First-principles data

Sc$_3$Bi$_2$Te in I4/mmm
functional: Ziman's formula (on r²SCAN's electron-phonon coupling, with PBEsol's spin-orbit correction)
phonon-limited TCR at 300 K (r2SCAN, including any SOC correction): 0.356 % per K

Sr$_2$PtAs$_2$ in C2/m
functional: Ziman's formula (on r²SCAN's electron-phonon coupling, with PBEsol's spin-orbit correction)
phonon-limited TCR at 300 K (r2SCAN, including any SOC correction): 0.344 % per K